r2SCAN, with independent particles run on Fe2Co3Si (space group Cmmm) finished: film's extinction coefficient k at 193 nm = 1.72, film's refractive index n at 193 nm = 1.88, thickness for an optical density of 3 at 193 nm = 62 nm
r2SCAN+U with the gap of HSE06, with independent particles run on Li4Co3Sn3Nb2O16 (space group Cm) finished: film's extinction coefficient k at 193 nm = 0.85, film's refractive index n at 193 nm = 2.29
r2SCAN with the gap of HSE06, with independent particles run on Rb3GdBr6 (space group C2) finished: film's extinction coefficient k at 193 nm = 0.01, film's refractive index n at 193 nm = 1.86
r2SCAN+rVV10, with independent particles run on AsTe3 (space group R-3m) finished: film's extinction coefficient k at 193 nm = 0.43, film's refractive index n at 193 nm = 1.66
r2SCAN, with independent particles run on Ca3Pd2Ga2 (space group Pbcm) finished: film's extinction coefficient k at 193 nm = 1.33, film's refractive index n at 193 nm = 1.07
r2SCAN with the gap of HSE06, with independent particles run on Cs2VCl6 (space group Fm-3m) finished: film's extinction coefficient k at 193 nm = 0.78, film's refractive index n at 193 nm = 1.71
r2SCAN, with independent particles run on NaPd6PuO8 (space group Pm-3) finished: film's extinction coefficient k at 193 nm = 1.46, film's refractive index n at 193 nm = 1.86
r2SCAN, with independent particles run on Ba2MoO4 (space group I4/mmm) finished: film's extinction coefficient k at 193 nm = 0.74, film's refractive index n at 193 nm = 2.28